Simulation summary

According to r2SCAN, WCoP2 (P63/mmc) has a minimum cobalt–phosphorus bond distance d_min of 2.25 angstrom and a minimum tungsten–phosphorus bond distance d_min of 2.47 angstrom. According to r²SCAN+rVV10, low-temperature triclinic IrTe2 has a minimum iridium–tellurium bond distance d_min of 2.60 angstrom. According to r2SCAN, wurtzite-stannite Cu2ZnGeS4 (Pmn21) has a minimum germanium–sulfur bond distance d_min of 2.24 angstrom, a minimum copper–sulfur bond distance d_min of 2.28 angstrom and a minimum zinc–sulfur bond distance d_min of 2.32 angstrom. At the r2SCAN level, GdB2C2 (P4/mbm) shows a minimum boron–carbon bond distance d_min of 1.52 angstrom and a minimum gadolinium–carbon bond distance d_min of 2.71 angstrom.